First-principles data

FrRbO4 [C2/m], (0 1 0) face, film thickness 6.4 Å; HSE (remark: doubtful: it includes the strain energy of another functional's geometry); surface energy per unit area 0.08 J/m²
TaNb2C3 [C2/m], P replacing C (site 1 of 2), 1 out of 18; r2SCAN+rVV10; substitution energy 1.69 eV
Cs3H2F [Immm]; DD-PBE0; calculated width of the largest electronic gap close to E_F 5.359 eV; calculated HOMO-LUMO gap 5.359 eV
K2SCl4Br2 [I4/m]; SevenNet-l3i5 (machine-learned potential) (remark: without LO-TO splitting); highest Γ-point phonon frequency 267 cm⁻¹